When Li1 Mn2 N2 (space group P6_3/mmc, hexagonal) is calculated with DFT-r2SCAN, the enthalpy of formation is -0.37 eV/atom.